DFT results

| Crystal | Space group | Theory | Result |
|---|---|---|---|
| Mg2Ga8Al | P4/mmm | DFT (r2SCAN) | 4s orbital population per Ga atom (occupied states) 1.2; centroid of the occupied Ga 4s PDOS (E_F = 0) -5.78 eV; 4p orbital population per Ga atom (occupied states) 2.1; centroid of the occupied Ga 4p PDOS (E_F = 0) -3.91 eV; 3p orbital population per Al atom (occupied states) 2.0; centroid of the occupied Al 3p PDOS (E_F = 0) -4.52 eV |
| La5CuS8 | I-4, No. 82 | DFT (r2SCAN) | 5d orbital population per La atom (occupied states) 1.8; 4f orbital population per La atom (occupied states) 0.2; occupied La 4f band center relative to the valence band maximum -2.23 eV; 3d orbital population per Cu atom (occupied states) 9.9; occupied Cu 3d band center relative to the valence band maximum -0.90 eV; 3p orbital population per S atom (occupied states) 4.7 |
| ordered Ba0.5Sr0.5Cu | P63mc, No. 186 | r2SCAN+rVV10 | 5p orbital population per Ba atom (occupied states) 6.0; centroid of the occupied Ba 5p PDOS (E_F = 0) -14.31 eV; 3d orbital population per Cu atom (occupied states) 9.9; centroid of the occupied Cu 3d PDOS (E_F = 0) -3.07 eV |
| NaTlP2O7 | P-1, No. 2 | DFT (r2SCAN) | 6s orbital population per Tl atom (occupied states) 0.7; occupied Tl 6s band center relative to the valence band maximum -6.14 eV; 6p orbital population per Tl atom (occupied states) 0.7; occupied Tl 6p band center relative to the valence band maximum -4.36 eV; 3p orbital population per P atom (occupied states) 1.1; occupied P 3p band center relative to the valence band maximum -5.18 eV |
| NiPd8Au2 | P-1, No. 2 | DFT (r2SCAN) | 3d orbital population per Ni atom (occupied states) 8.6; centroid of the occupied Ni 3d PDOS (E_F = 0) -2.42 eV; 4d orbital population per Pd atom (occupied states) 9.3; centroid of the occupied Pd 4d PDOS (E_F = 0) -2.40 eV; 5d orbital population per Au atom (occupied states) 9.7; centroid of the occupied Au 5d PDOS (E_F = 0) -4.18 eV |
| Ti2NbAuC | P4/mmm, No. 123 | DFT (r2SCAN) | 3d orbital population per Ti atom (occupied states) 2.8; centroid of the occupied Ti 3d PDOS (E_F = 0) -2.13 eV; 4d orbital population per Nb atom (occupied states) 4.2; centroid of the occupied Nb 4d PDOS (E_F = 0) -2.62 eV; 5d orbital population per Au atom (occupied states) 9.5; centroid of the occupied Au 5d PDOS (E_F = 0) -5.03 eV |
| TmPdSn | Pnma, No. 62 | DFT (r2SCAN) | 5p orbital population per Sn atom (occupied states) 3.0; centroid of the occupied Sn 5p PDOS (E_F = 0) -2.81 eV |
| Ni3Rh3Ga | R-3, No. 148 | DFT (r2SCAN) | 3d orbital population per Ni atom (occupied states) 8.7; centroid of the occupied Ni 3d PDOS (E_F = 0) -2.19 eV; 4d orbital population per Rh atom (occupied states) 8.3; centroid of the occupied Rh 4d PDOS (E_F = 0) -2.89 eV; 4s orbital population per Ga atom (occupied states) 1.2; centroid of the occupied Ga 4s PDOS (E_F = 0) -7.61 eV |
| Ca2Zn5Al3 | P-4m2, No. 115 | DFT (r2SCAN) | 3d orbital population per Zn atom (occupied states) 10; centroid of the occupied Zn 3d PDOS (E_F = 0) -7.46 eV; 3p orbital population per Al atom (occupied states) 2.9; centroid of the occupied Al 3p PDOS (E_F = 0) -2.86 eV |
| BiFeO4 | I41/a, No. 88 | r2SCAN+U | 6s orbital population per Bi atom (occupied states) 1.1; occupied Bi 6s band center relative to the valence band maximum -9.06 eV; 6p orbital population per Bi atom (occupied states) 1.1; occupied Bi 6p band center relative to the valence band maximum -4.24 eV; 3d orbital population per Fe atom (occupied states) 5.7; occupied Fe 3d band center relative to the valence band maximum -5.19 eV |
| LaCuAsF | P4/nmm, No. 129 | DFT (r2SCAN) | 5d orbital population per La atom (occupied states) 1.6; centroid of the occupied La 5d PDOS (E_F = 0) -4.35 eV; 4f orbital population per La atom (occupied states) 0.2; centroid of the occupied La 4f PDOS (E_F = 0) -3.14 eV; 3d orbital population per Cu atom (occupied states) 9.7; centroid of the occupied Cu 3d PDOS (E_F = 0) -3.29 eV |
| La2Ni4Ge3P | P4mm, No. 99 | DFT (r2SCAN) | 4s orbital population per Ge atom (occupied states) 1.4; centroid of the occupied Ge 4s PDOS (E_F = 0) -9.02 eV; 4p orbital population per Ge atom (occupied states) 3.0; centroid of the occupied Ge 4p PDOS (E_F = 0) -3.25 eV; 3p orbital population per P atom (occupied states) 3.7; centroid of the occupied P 3p PDOS (E_F = 0) -4.26 eV |
| LaCuP | P-6m2, No. 187 | DFT (r2SCAN) | 3p orbital population per P atom (occupied states) 3.9; centroid of the occupied P 3p PDOS (E_F = 0) -3.67 eV |
| NbV3C2P2 | P3m1, No. 156 | DFT (r2SCAN) | 4d orbital population per Nb atom (occupied states) 4.2; 3d orbital population per V atom (occupied states) 3.9; centroid of the occupied V 3d PDOS (E_F = 0) -3.14 eV; 2p orbital population per C atom (occupied states) 3.3; centroid of the occupied C 2p PDOS (E_F = 0) -4.66 eV; 3p orbital population per P atom (occupied states) 3.6 |
| GdY2Mg3Pd2Ag | Amm2 | DFT (r2SCAN) | 5d orbital population per Gd atom (occupied states) 2.3; centroid of the occupied Gd 5d PDOS (E_F = 0) -1.87 eV; 4f orbital population per Gd atom (occupied states) 7.0; centroid of the occupied Gd 4f PDOS (E_F = 0) -5.60 eV; 4d orbital population per Y atom (occupied states) 2.2; centroid of the occupied Y 4d PDOS (E_F = 0) -1.86 eV |
| C12H12O2S | P1, No. 1 | r2SCAN+rVV10 | 3p orbital population per S atom (occupied states) 4.0; occupied S 3p band center relative to the valence band maximum -2.10 eV |
| BiGaGeO5 | C2/c, No. 15 | DFT (r2SCAN) | 6s orbital population per Bi atom (occupied states) 1.8; occupied Bi 6s band center relative to the valence band maximum -8.10 eV; 6p orbital population per Bi atom (occupied states) 1.2; occupied Bi 6p band center relative to the valence band maximum -3.59 eV; 4s orbital population per Ga atom (occupied states) 0.5; occupied Ga 4s band center relative to the valence band maximum -6.13 eV |
| Ba3NiC4 | C2/m, No. 12 | DFT (r2SCAN) | 5p orbital population per Ba atom (occupied states) 6.0; centroid of the occupied Ba 5p PDOS (E_F = 0) -14.18 eV; 3d orbital population per Ni atom (occupied states) 8.9; centroid of the occupied Ni 3d PDOS (E_F = 0) -2.10 eV; 2p orbital population per C atom (occupied states) 3.5; centroid of the occupied C 2p PDOS (E_F = 0) -4.68 eV |
| PuHSe | P-6m2 | DFT (r2SCAN) | 6d orbital population per Pu atom (occupied states) 2.2; 5f orbital population per Pu atom (occupied states) 5.3; centroid of the occupied Pu 5f PDOS (E_F = 0) -1.00 eV; 1s orbital population per H atom (occupied states) 1.0; centroid of the occupied H 1s PDOS (E_F = 0) -3.71 eV; 4p orbital population per Se atom (occupied states) 4.3 |
| GdZnInTe3 | Cmcm, No. 63 | r2SCAN+rVV10 | 5d orbital population per Gd atom (occupied states) 2.0; 4f orbital population per Gd atom (occupied states) 7.1; occupied Gd 4f band center relative to the valence band maximum -5.59 eV; 3d orbital population per Zn atom (occupied states) 10; occupied Zn 3d band center relative to the valence band maximum -7.43 eV; 5s orbital population per In atom (occupied states) 1.9 |
| TiNi3Al2 | P-3m1 | DFT (r2SCAN) | 3d orbital population per Ti atom (occupied states) 2.9; centroid of the occupied Ti 3d PDOS (E_F = 0) -2.64 eV; 3d orbital population per Ni atom (occupied states) 8.9; centroid of the occupied Ni 3d PDOS (E_F = 0) -2.44 eV; 3p orbital population per Al atom (occupied states) 2.6; centroid of the occupied Al 3p PDOS (E_F = 0) -4.01 eV |
| PdSnTe | Pbca, No. 61 | DFT (r2SCAN) | 4d orbital population per Pd atom (occupied states) 9.2; centroid of the occupied Pd 4d PDOS (E_F = 0) -3.57 eV; 5s orbital population per Sn atom (occupied states) 1.5; centroid of the occupied Sn 5s PDOS (E_F = 0) -7.15 eV; 5p orbital population per Sn atom (occupied states) 2.3; centroid of the occupied Sn 5p PDOS (E_F = 0) -3.11 eV |
| Ba3Cu | Cmcm, No. 63 | r2SCAN+rVV10 | 5p orbital population per Ba atom (occupied states) 6.0; centroid of the occupied Ba 5p PDOS (E_F = 0) -14.39 eV; 3d orbital population per Cu atom (occupied states) 9.9; centroid of the occupied Cu 3d PDOS (E_F = 0) -2.76 eV |
| La2Cu4Ga3Sn | P-4m2 | DFT (r2SCAN) | 5d orbital population per La atom (occupied states) 2.2; centroid of the occupied La 5d PDOS (E_F = 0) -2.28 eV; 4f orbital population per La atom (occupied states) 0.2; centroid of the occupied La 4f PDOS (E_F = 0) -1.74 eV; 3d orbital population per Cu atom (occupied states) 9.7; centroid of the occupied Cu 3d PDOS (E_F = 0) -3.23 eV |
| Ba6PdP | C2/m, No. 12 | r2SCAN+rVV10 | 5p orbital population per Ba atom (occupied states) 6.0; centroid of the occupied Ba 5p PDOS (E_F = 0) -14.50 eV; 4d orbital population per Pd atom (occupied states) 9.7; centroid of the occupied Pd 4d PDOS (E_F = 0) -3.03 eV; 3p orbital population per P atom (occupied states) 5.0; centroid of the occupied P 3p PDOS (E_F = 0) -2.13 eV |
| Ba2AuIn | P4/mmm, No. 123 | DFT (r2SCAN) | 5p orbital population per Ba atom (occupied states) 6.0; centroid of the occupied Ba 5p PDOS (E_F = 0) -14.08 eV; 5d orbital population per Au atom (occupied states) 9.9; centroid of the occupied Au 5d PDOS (E_F = 0) -4.32 eV; 5s orbital population per In atom (occupied states) 1.7; centroid of the occupied In 5s PDOS (E_F = 0) -4.88 eV |
| Y4GaSnN | Cmcm, No. 63 | DFT (r2SCAN) | 5s orbital population per Sn atom (occupied states) 1.3; centroid of the occupied Sn 5s PDOS (E_F = 0) -7.71 eV; 5p orbital population per Sn atom (occupied states) 3.3; centroid of the occupied Sn 5p PDOS (E_F = 0) -2.18 eV; 2p orbital population per N atom (occupied states) 4.1; centroid of the occupied N 2p PDOS (E_F = 0) -3.94 eV |
| Cs4InSbCl12 | P4/mmm | r2SCAN+rVV10 | 5p orbital population per Cs atom (occupied states) 6.0; occupied Cs 5p band center relative to the valence band maximum -6.09 eV; 5s orbital population per In atom (occupied states) 0.8; occupied In 5s band center relative to the valence band maximum -5.47 eV; 5p orbital population per In atom (occupied states) 1.4; 5s orbital population per Sb atom (occupied states) 1.3 |
| Nd4Cu(TeO3)5Cl3 | C2, No. 5 | DFT (r2SCAN) | 5p orbital population per Te atom (occupied states) 1.9; occupied Te 5p band center relative to the valence band maximum -6.21 eV; 3p orbital population per Cl atom (occupied states) 5.6; occupied Cl 3p band center relative to the valence band maximum -3.79 eV; 2p orbital population per O atom (occupied states) 4.9; occupied O 2p band center relative to the valence band maximum -4.58 eV |
| CrCu5Ga2 | P4/mmm, No. 123 | DFT (r2SCAN) | 3d orbital population per Cr atom (occupied states) 5.1; centroid of the occupied Cr 3d PDOS (E_F = 0) -1.99 eV; 3d orbital population per Cu atom (occupied states) 9.7; centroid of the occupied Cu 3d PDOS (E_F = 0) -3.38 eV; 4s orbital population per Ga atom (occupied states) 1.3; centroid of the occupied Ga 4s PDOS (E_F = 0) -7.34 eV |
| ScTiAg4 | P4/mmm | DFT (r2SCAN) | 3d orbital population per Sc atom (occupied states) 1.9; centroid of the occupied Sc 3d PDOS (E_F = 0) -2.11 eV; 3d orbital population per Ti atom (occupied states) 2.9; centroid of the occupied Ti 3d PDOS (E_F = 0) -1.47 eV; 4d orbital population per Ag atom (occupied states) 9.8; centroid of the occupied Ag 4d PDOS (E_F = 0) -5.34 eV |
| TlTaOBr2Cl2 | C2, No. 5 | r2SCAN+rVV10 | 2p orbital population per O atom (occupied states) 4.8; occupied O 2p band center relative to the valence band maximum -3.32 eV; 4p orbital population per Br atom (occupied states) 5.3; occupied Br 4p band center relative to the valence band maximum -1.65 eV; 3p orbital population per Cl atom (occupied states) 5.3; occupied Cl 3p band center relative to the valence band maximum -2.31 eV |